1. reaction Ru(CH2CHCHCH2)(CO)3(g) → Ru(s) + 4 C(s) + 3/2 CO2(g) + 3/2 CH4(g): r2SCAN+rVV10//rev-vdW-DF2 (remark: this method missed its lab check, putting depositions too far uphill) electronic reaction energy -3.41 eV, reaction free energy with each gas at 1 bar (200 °C) -4.34 eV, reaction free energy with each gas at 1 bar (300 °C) -4.52 eV, reaction free energy with each gas at 1 bar (400 °C) -4.70 eV
2. amorphous indium gallium zinc oxide (In:Ga:Zn = 5:1:3 in atomic ratio) with interstitial oxygen, at a site where it rests at charge 0 as a peroxide ion, with O bonded to Zn at 2.03 Å, In at 2.18 Å, In at 2.65 Å, and O bonded to In at 2.10 Å, In at 2.16 Å, Fermi level at the conduction band minimum, against ½O2: DD-PBE0 (remark: a learned potential made the glass; not checked against measurements, and a related check on crystals missed; a single hole may be bound too weakly; one site in one model) formation energy (charge -1) 0.39 eV
3. reaction Al(C2H5)(MeCp)* → Al(C2H5)* + (MeCp)* on Al/Sc-terminated Al3Sc(111): harmonic transition-state theory on r2SCAN+rVV10//rev-vdW-DF2 (remark: the same calculation in rev-vdW-DF2 missed its lab check on barriers) log10 of the forward rate constant in s⁻¹ (200 °C) 11.9, log10 of the forward rate constant in s⁻¹ (300 °C) 11.9, log10 of the forward rate constant in s⁻¹ (400 °C) 12.0, log10 of the backward rate constant in s⁻¹ (300 °C, per site at unit coverages) 4.5
4. the reaction Ru(C6H6)(chd)(g) + 24 H2O(g) → Ru(s) + 12 CO2(g) + 31 H2(g), chd: 1,3-cyclohexadiene: CCSD(T) with measured sublimation enthalpies reaction enthalpy at 298 K 9.33 eV
5. H loss from C<sub>6</sub>H<sub>6</sub>* to give H* and cyclic CCHCHCHCHCH* on Rh(211): r2SCAN+rVV10//rev-vdW-DF2 (remark: not checked against measurements; the slab's lower magnetic state isn't used) reaction energy (each species adsorbed separately) 0.06 eV
6. the gas-phase ligand exchange WOCl4 + Al(CH3)3 → WO(CH3)Cl3 + Al(CH3)2Cl: ωB97X-D3(BJ) W-Cl distance (reacting bond in the first reactant) 2.28 Å, W-Cl Mayer bond order (reacting bond in the first reactant) 1.10, Hirshfeld charge on the W in the first reactant 0.69 e, Al-C distance (reacting bond in the second reactant) 1.96 Å, Al-C Mayer bond order (reacting bond in the second reactant) 1.05, Hirshfeld charge on the Al in the second reactant 0.59 e
7. fully strained Si<sub>0.75</sub>Ge<sub>0.25</sub>(001)-(2×1) on the Si lattice, Cl-covered, in-plane strain −1.0%, reaction SiH4(g) + Cl* → H* + SiH3Cl(g) (exchange with a surface group; the two bonds swap partners) at a surface Si atom, 2.36 nm² cell: transition-state theory on r2SCAN+rVV10 (remark: not checked against measurements; one random arrangement of the alloy) log10 of the rate of crossing the barrier in s⁻¹ (from the gas at 1 Torr, per free site, 400 °C) -8.2, log10 of the rate of crossing the barrier in s⁻¹ (from the gas at 1 Torr, per free site, 600 °C) -5.6, log10 of the rate of crossing the barrier in s⁻¹ (from the gas at 1 Torr, per free site, 800 °C) -3.9, log10 of the rate of crossing the barrier in s⁻¹ (from the gas at 1 Torr, per free site, 1000 °C) -2.7
8. CH<sub>2</sub>CCHCCH<sub>2</sub>* ⟶ CH<sub>2</sub>CCHCCH* + H* at the Si-terminated (011) facet of PtSi (lattice constants b < a < c): optB88-vdW//rev-vdW-DF2 (remark: not checked against measurements) reaction energy (each species adsorbed separately) -0.11 eV
9. low-density a-InGaZnO<sub>4</sub> (ρ = 4.75 g/cm³), O atom (bonded to 3 In; 3.14 Å from the defect) at an O vacancy (charge +2; the missing O was bonded to 2 In, 1 Ga and 1 Zn; nearest metals Ga at 2.1 Å, In at 2.2 Å, In at 2.7 Å, Zn at 2.9 Å and Ga at 3.1 Å): HSE06 on r2SCAN geometries (remark: such values missed their lab check; a learned potential made the glass; includes a lasting rearrangement of the glass) quadrupole coupling C_Q of ¹⁷O 5.86 MHz
10. AuGa (Pnma), r2SCAN structure, axes b < a < c: r2SCAN + Boltzmann transport with a constant relaxation time (remark: this method missed its lab check on Hall coefficients for a constant mean free path; so anisotropic that a polycrystal's value can lie far from the mean) ordinary weak-field Hall coefficient at 295 K (negative if electron-like) (field along a) 0.287 ×10⁻¹⁰ m³/C, ordinary weak-field Hall coefficient at 295 K (negative if electron-like) (field along b) -0.879 ×10⁻¹⁰ m³/C, ordinary weak-field Hall coefficient at 295 K (negative if electron-like) (field along c) -0.263 ×10⁻¹⁰ m³/C, ordinary weak-field Hall coefficient at 295 K (negative if electron-like) (averaged over directions) -0.285 ×10⁻¹⁰ m³/C
11. ferroelectric orthorhombic ZrO<sub>2</sub>, point defect K<sub>i</sub>: HSE (remark: a lower state may be missing; the carriers may be the host's own; this method missed its lab check on levels) zero phonon line (hole capture at charge 0) 4.50 eV, relaxation energy (hole capture at charge 0) 1.17 eV, mean phonon energy (hole capture at charge 0) 60 meV, lower bound on the Huang Rhys factor (hole capture at charge 0) 19.3, classical barrier to nonradiative capture (hole capture at charge 0) 2.37 eV, emission peak if radiative (hole capture at charge 0) 3.33 eV
12. dissociation of cyclo[CH<sub>2</sub>CH<sub>2</sub>CH<sub>2</sub>CH<sub>2</sub>CH<sub>2</sub>CH<sub>2</sub>]* into cyclo[CH<sub>2</sub>CH<sub>2</sub>CH<sub>2</sub>CH<sub>2</sub>CH<sub>2</sub>CH]* and H* on the Ru/Si-terminated (110) slab of CsCl-type RuSi: r2SCAN+rVV10//rev-vdW-DF2 (remark: the same calculation in rev-vdW-DF2 missed its lab check) activation barrier from the adsorbed reactant 1.10 eV, energy of the transition state relative to the gas-phase reactant 0.45 eV
13. otherwise bromine-covered silicon (001)-(2×1) surface, reaction SiH4(g) → SiH3* + H* (dissociative adsorption) at the two atoms of one dimer (bare Si and bare Si), 2.36 nm² cell: r2SCAN+rVV10 (remark: this method missed its lab check on barriers) activation barrier (from the adsorbed state) 0.21 eV, transition-state energy (relative to the separated reactants) -0.34 eV, reverse barrier 2.05 eV, overall barrier (largest rise from any state to a later one) 0.21 eV
14. clean Pt(111), reaction BuPO3H2 → O2P(OH)Bu* + H* (by O-H scission; BuPO3H2 = butylphosphonic acid), 1.07 nm² cell: rev-vdW-DF2//r2SCAN+rVV10 (remark: r2SCAN+rVV10 missed its lab check on barriers; its electronic state is in doubt) activation barrier (from the adsorbed state) 0.68 eV, transition-state energy (relative to the separated reactants) -0.59 eV
15. TiSi<sub>2</sub> (#63), point defect O<sub>i</sub>, most stable site, O next to 2 Si and 2 Ti, O taken from H2O with release of H2: r2SCAN+rVV10 on rescaled r2SCAN geometries (remark: not checked against measurements) solution energy (without zero-point energy) 1.73 eV, solution energy (with zero-point energy from r2SCAN) 1.52 eV
16. clean monoclinic HfO<sub>2</sub>(-111) slab, surface Hf atom (bonded to 6 O, and to N of the adsorbate; 0.9 Å below the adsorbate-free surface's top heavy atom; one of 3 alike) beside the adsorbed product of the step HfCp(NMe2)3 → Hf(C5H5)(NMe2)2* + NMe2*, coverage 0.76 per nm²: r2SCAN+rVV10 (remark: the product may have lower forms) shortest bond length Hf-O 2.05 Å, longest bond length Hf-O 2.30 Å, bond length Hf-N (to the adsorbate) 2.33 Å
17. gas-phase ion-pair dissociation e⁻ + CF<sub>2</sub>Cl<sub>2</sub> → CFCl<sub>2</sub>⁺ + F⁻ + e⁻: ωB97M-V//ωB97X-D3(BJ) (remark: not checked against measurements) thermochemical threshold energy at 0 K 9.70 eV
18. gas-phase reaction MoOCl2 → MoCl2 + O: ωB97M-V//PBE0-D3(BJ) (remark: not checked against measurements) reaction enthalpy at 298 K 634.5 kJ/mol
19. hexagonal La2O3 (P-3m1), Al on La's site, net spin 0 μB at charge 0 and 1 μB at charge -1: HISS (remark: depends on the cell's size; from an extrapolated curve; such barriers missed their lab check, and real ones can be far lower) Marcus capture barrier (electron capture at charge 0) 0.09 eV
20. the gas-phase dissociative ionization e⁻ + Et2S → CH3CH2SCH2⁺ + CH3 + 2 e⁻, parent molecule: diethyl sulfide: B2GP-PLYP-D3(BJ)//ωB97X-D3(BJ) (remark: not checked against measurements) thermochemical threshold energy at 0 K 10.16 eV
21. gas-phase reaction Ti(NMe2)3(acac) → Ti(NMe2)2(acac) + NMe2, acac: acetylacetonato: a collision-limit estimate on ωB97M(2)//PBE0-D3(BJ) (remark: not checked against measurements) log10 of an upper bound on the high-pressure rate constant in s⁻¹ (200 °C) -9.9, log10 of an upper bound on the high-pressure rate constant in s⁻¹ (300 °C) -4.7, log10 of an upper bound on the high-pressure rate constant in s⁻¹ (400 °C) -1.0
22. gaseous WCl3(NH2)⁻, quartet, anion of: amidotrichlorotungsten: r2SCAN-D4//ωB97X-D3(BJ) (remark: the doublet is spin-contaminated, so the true gap may differ much) electronic energy of the doublet relative to the quartet 0.23 eV
23. amorphous Ga-Zn oxide (Ga:Zn = 1:2), Ga atom (with a share of the trapped electrons; neighbours O at 1.83, 1.90 and 1.91 Å; nearest metal Ga at 2.46 Å; 1.74 Å from the defect) at an O vacancy holding one H (charge -1; as H on metal; the missing O was bonded to 2 Ga and 1 Zn; nearest metals Ga at 1.6 Å, Ga at 1.7 Å, Zn at 2.1 Å, Zn at 2.6 Å and Zn at 3.5 Å): r²SCAN (remark: such values missed their lab check; a learned potential made the glass; metals trap two of the electrons, and in HSE06 such forms are almost never as stable as charge +1) quadrupole coupling C_Q of ⁷¹Ga -19.5 MHz, field-gradient asymmetry η 0.31
24. amorphous In-Ga oxide (In:Ga = 3:1), Ga atom (bonded to 4 O at 1.78 to 1.91 Å), defect-free, quenched sample 2: r²SCAN (remark: such values missed their lab check; a learned potential made the glass) quadrupole coupling C_Q of ⁷¹Ga -18.9 MHz, field-gradient asymmetry η 0.88